Computed values

Q: What does DFT-PBE give for LiZrSiP(1 0 0) surface (space group P4/nmm, #129) (5.3 Å film) (remark: doubtful: it includes the strain energy of another functional's geometry)?
A: The surface energy γ is 1.9 J m-2.